We ran r2SCAN + Boltzmann transport with a constant mean free path on YPt2Si2 (No. 139) (r²SCAN geometry) (remark: this method missed its lab check) and found that its ordinary low-field Hall coefficient RH for B ∥ a at 295 K (negative for electrons) is 1.59 ×10⁻¹⁰ m³/C, its initial slope dρ_H/dB of the ordinary Hall resistivity at 295 K for B ∥ c (negative if electron-like) is -0.165 ×10⁻¹⁰ m³/C and its 295 K ordinary Hall coeff. (low field, avg. over directions, − for electrons, + for holes) is 1.01 ×10⁻¹⁰ m³/C.

We ran vdW-DF2 on (2,4-dimethylpentadienyl)(ethylcyclopentadienyl)ruthenium adsorbed on bare Co(0001) (intact molecule, surface coverage 0.68 nm^-2) (remark: partly dissociated, with a bond stretched by over 18%; at best metastable, as a reacted form is lower in r2SCAN+rVV10) and found that its shortest Ru-Co bond length between adsorbate and surface is 2.62 Å.

When MoCl5 adsorbed on a full inhibitor layer of hexafluoroacetylacetone (enol) (bound by Hhfac + OH* → C5HO2F6* + H2O; 2.7 per nm²), less one molecule per cell, on a-Al2O3 (7.2 OH/nm²) (simulation cell cross-section 1.11 nm²) is calculated with HSE06-D3(BJ)//r2SCAN+rVV10 (remark: not checked against measurements; one patch of a glass that a learned potential made; the slab has a lower form), the E_ads of the molecule (negative = bound) is -0.85 eV.

We ran rev-vdW-DF2 on adsorbed HF on the Si termination of C49-TiSi2(021) (indexed with a < c < b) and found that its change in zero-point energy upon adsorption is 0.03 eV, its Bader net charge Q_ads is -0.11 e, its adsorption-induced work function change at a coverage of one adsorbate per 1.36 nm² is 0.30 eV and its highest harmonic vibrational frequency of the adsorbate is 3348 cm⁻¹.

When the gas-phase reaction Rh(cod)Cp → Rh(cod) + Cp (cod: 1,5-cyclooctadiene) is calculated with ωB97M-V//PBE0-D3(BJ) (remark: not checked against measurements; unsure, as CCSD(T) disagrees), the ΔH_rxn at 298 K is 388.5 kJ mol⁻¹.

We ran r²SCAN on a Ge vacancy near the interface of pseudomorphic Si0.5Ge0.5 on Si(001) (0.7 Å into the Si0.5Ge0.5 from interface 1, at a site bonded to 1 Ge + 3 Si) (remark: one site in one model; a nearby site is lower; a lower state of another sort isn't counted; includes a wider rearrangement of the stack; the same calculation in HSE06 missed its lab check) and found that its energy of the 0/-1 transition level relative to the valence-band edge of Si0.5Ge0.5 is 0.17 eV and its energy of the -1/-2 transition level relative to the valence-band edge of Si0.5Ge0.5 is 0.25 eV.

We ran PBEsol ΔSCF on r2SCAN+rVV10 geometries on a C atom (in CH3Al; bonded to 3 H and Al) of reacted AlHMe2 (split into CH3Al (on Mo), H (on Mo) and CH3 (on Mo)) on pristine Mo(110) (adsorption density 0.89 nm⁻²) (remark: not checked against measurements; other products may be lower; a charge-transfer final state, so the main line may lie higher) and found that its core-level C 1s binding-energy shift (relative to C bonded to 3 H and Al in gaseous AlHMe2, after adding the adsorbate-free surface's work function) is -1.59 eV.

When an O atom (bonded to 1 In, 1 Ga and 2 Zn; 2.97 Å from the defect) at interstitial H (charge -1; as H on metal; nearest metals Ga at 1.7 Å, In at 2.3 Å, Ga at 2.5 Å, Ga at 2.6 Å and Zn at 3.1 Å) in a-InGaZnO4 (cooling rate 270 K/ps) is calculated with r²SCAN (remark: not checked against measurements; a learned potential made the glass; usually not the lowest form at this charge; without the cell's charged background, about 0.2 eV higher per unit of positive charge; with the core hole its sign may differ), the ΔEB(O 1s, initial state) with respect to the pristine-film O average is 0.14 eV and the O 1s BE shift (initial state only, same atom, defective minus pristine) is -0.07 eV.

We ran HSE06+rVV10 on r2SCAN+rVV10 geometries on one Ti atom on a substrate-free GaSe single layer with an isolated Se vacancy in the uppermost Se plane (remark: the same calculation in r2SCAN+rVV10 missed its lab check; may not be converged) and found that its transition-state energy for penetration relative to the free atom is -2.30 eV and its transition-state energy for passing through the sheet, relative to an adatom on the pristine sheet is -1.29 eV.

We ran r2SCAN-D4/SMD//B3LYP-D4 with no outer waters on the complexation reaction [ScF5(H2O)]²⁻ + F⁻ = [ScF6]³⁻ + H2O in water (remark: the same calculation in ωB97M-V/SMD missed its lab check; the method's mean absolute error on like measurements is 8.8 log units) and found that its log₁₀ K_bind (25 °C) is 7.9.

When the gas-phase electron–HfOCl2 collision process yielding the HfOCl⁺ fragment ion, a neutral Cl atom and 2 free electrons is calculated with r2SCAN-D4//ωB97X-D3(BJ) (remark: not checked against measurements), the 0 K thermochemical threshold energy is 12.67 eV.

When the gas-phase reaction TaH(OMe)4 → Ta(OMe)3 + MeOH is calculated with PBE0-D3(BJ) (remark: not checked against measurements), the heat of reaction at 298 K (ΔH, negative if exothermic) is 249.8 kJ mol⁻¹ and the ΔS_rxn at 298 K and 1 bar is 213 J/(mol K).

When the reaction Mg(HCOO)* + Cl* → Mg vacancy + MgCl(HCOO)(g) at a top Mg atom (originally bonded to 5 Cl) on MgCl2 (10-14) surface (1.56 nm^2 surface supercell) is calculated with RPBE//r2SCAN+rVV10 (remark: not checked against measurements), the energy change on desorption of the etch product is 1.71 eV.

We ran collision-limit rate theory on r2SCAN-D4//ωB97X-D3(BJ) on the gas-phase protolysis Rh(acac)(cod) + CH3OH → Rh(CH3O)(cod) + Hacac (Hacac: acetylacetone (enol), acac: acetylacetonate, cod: 1,5-cyclooctadiene) (remark: the same calculation in ωB97M-V missed its lab check on rates; no saddle was found, and the real rate may be far lower) and found that its base-10 logarithm of an upper limit to the limiting high-pressure rate constant k∞ in cm³ molecule⁻¹ s⁻¹ at 100 °C is -25.5, its base-10 logarithm of an upper limit to the limiting high-pressure rate constant k∞ in cm³ molecule⁻¹ s⁻¹ at 200 °C is -21.8, its base-10 logarithm of an upper limit to the limiting high-pressure rate constant k∞ in cm³ molecule⁻¹ s⁻¹ at 300 °C is -19.3 and its base-10 logarithm of an upper limit to the limiting high-pressure rate constant k∞ in cm³ molecule⁻¹ s⁻¹ at 400 °C is -17.6.

We ran rev-vdW-DF2//r2SCAN+rVV10 on bis(ethylcyclopentadienyl)ruthenium adsorbed on a full inhibitor layer of butylphosphonic acid (bound by BuPO3H2 → PC4H10O3* + ½ H2; 5.4 per nm²), less one molecule per cell, on bare W(110) surface (simulation cell cross-section 1.48 nm²) (remark: not checked against measurements; the reference layer relaxed to a lower form) and found that its E_ads of the molecule (negative = bound) is -0.50 eV.

When H2 adsorbed on hydroxylated monoclinic ZrO2(-111), with 4.5 bridging OH per nm², carrying the product of Mo(CO)6 → Mo(CO)5* + CO (simulation cell cross-section 1.33 nm²) is calculated with transition-state theory on HSE06-D3(BJ)//r2SCAN+rVV10 (remark: not checked against measurements), the decadic logarithm of the molecular desorption rate constant in s⁻¹ at 150 °C is 12.7 and the decadic logarithm of the molecular desorption rate constant in s⁻¹ at 250 °C is 13.0.